{"compound": "amorphous In-Zn-O with In:Zn = 1:3", "system": "Zn atom (bonded to 4 O; 2.35 Å from the defect) at interstitial H (charge -1; as a hydroxyl; nearest metals Zn at 2.3 Å, Zn at 2.4 Å, Zn at 2.4 Å, In at 2.7 Å and Zn at 2.8 Å)", "method": "LAK on r²SCAN geometries", "remark": "such values missed their lab check; a learned potential made the glass; it may ionize in a larger cell; metals trap two of the electrons, and in HSE06 such forms are almost never as stable as charge +1; includes a lasting rearrangement of the glass", "⁶⁷Zn quadrupolar coupling constant C_Q [MHz]": 18.9}
{"compound": "amorphous In-Ga-Zn oxide (In:Ga:Zn = 2:1:3)", "system": "Zn atom (bonded to 4 O; 3.79 Å from the defect) at an O vacancy (charge 0; the missing O was bonded to 1 In, 1 Ga and 2 Zn; nearest metals Zn at 1.6 Å, Zn at 1.6 Å, In at 2.0 Å, Ga at 2.3 Å and Zn at 3.3 Å)", "method": "HSE06 on r²SCAN geometries", "remark": "such values missed their lab check; a learned potential made the glass", "⁶⁷Zn quadrupolar coupling constant C_Q [MHz]": 19.4}
{"compound": "amorphous indium gallium zinc oxide with an atomic ratio of In:Ga:Zn = 1:4:1", "system": "Zn atom (bonded to 4 O; 3.64 Å from the defect) at an O vacancy holding one H (charge +1; as H on metal; the missing O was bonded to 1 In, 1 Ga and 1 Zn; nearest metals Ga at 2.1 Å, Zn at 2.1 Å, In at 2.7 Å, Ga at 2.7 Å and Zn at 3.1 Å)", "method": "LAK on r²SCAN geometries", "remark": "such values missed their lab check; a learned potential made the glass", "⁶⁷Zn quadrupolar coupling constant C_Q [MHz]": 22.2}
{"compound": "amorphous indium gallium zinc oxide with an atomic ratio of In:Ga:Zn = 5:1:6", "system": "Zn atom (bonded to 3 O; 2.55 Å from the defect) at interstitial H (charge -1; as a hydroxyl; nearest metals Zn at 2.5 Å, Zn at 2.6 Å, Ga at 2.6 Å, Zn at 2.7 Å and Zn at 3.0 Å)", "method": "LAK on r²SCAN geometries", "remark": "such values missed their lab check; a learned potential made the glass; it may ionize in a larger cell; metals trap two of the electrons, and in HSE06 such forms are almost never as stable as charge +1; includes a lasting rearrangement of the glass", "⁶⁷Zn quadrupolar coupling constant C_Q [MHz]": -13.5}
{"compound": "amorphous indium gallium zinc oxide with an atomic ratio of In:Ga:Zn = 1:3:6", "system": "Zn atom (bonded to 5 O; 3.71 Å from the defect) at interstitial H (charge -1; as H on metal; nearest metals In at 1.8 Å, Zn at 1.9 Å, Zn at 2.5 Å, Zn at 3.0 Å and Zn at 3.0 Å)", "method": "LAK on r²SCAN geometries", "remark": "such values missed their lab check; a learned potential made the glass; usually not the lowest form at this charge", "⁶⁷Zn quadrupolar coupling constant C_Q [MHz]": 9.9}
{"compound": "amorphous In-Zn-O with In:Zn = 1:5", "system": "Zn atom (bonded to 4 O; 2.41 Å from the defect) at interstitial H (charge +1; as a hydroxyl; nearest metals Zn at 2.4 Å, Zn at 2.4 Å, Zn at 2.5 Å, Zn at 2.6 Å and Zn at 2.7 Å)", "method": "r2SCAN", "remark": "such values missed their lab check; a learned potential made the glass; includes a lasting rearrangement of the glass; the sign means little, as η is near 1", "⁶⁷Zn quadrupolar coupling constant C_Q [MHz]": -25.2, "asymmetry parameter η of the electric field gradient tensor": 0.99}
{"compound": "amorphous Ga-Zn oxide (Ga:Zn = 1:5)", "system": "Zn atom (bonded to 4 O at 1.84 to 2.09 Å), defect-free, quenched sample 5", "method": "r2SCAN", "remark": "such values missed their lab check; a learned potential made the glass", "⁶⁷Zn quadrupolar coupling constant C_Q [MHz]": -29.2, "asymmetry parameter η of the electric field gradient tensor": 0.87}
{"compound": "amorphous Ga-Zn-O with Ga:Zn = 1:2", "system": "Zn atom (bonded to 4 O; 3.17 Å from the defect) at an O vacancy holding two H (charge 0; as two H on metals; the missing O was bonded to 1 Ga and 3 Zn; nearest metals Ga at 1.8 Å, Zn at 2.1 Å, Zn at 2.2 Å, Zn at 3.1 Å and Zn at 3.2 Å)", "method": "HSE06 on r²SCAN geometries", "remark": "such values missed their lab check; a learned potential made the glass; includes a lasting rearrangement of the glass", "⁶⁷Zn quadrupolar coupling constant C_Q [MHz]": -21.2}